First-principles data

When P on Si's site near Si on Ni's site in orthorhombic nickel silicide Ni₂Si (#62) (replacing one 4c Ni atom whose nearest neighbor is Si at 2.32 Å) is calculated with r2SCAN meta-GGA (remark: not checked against measurements), the formation energy relative to the P_Ni substitution, at the 4c Ni site with nearest neighbour Si at 2.32 Å is -0.49 eV.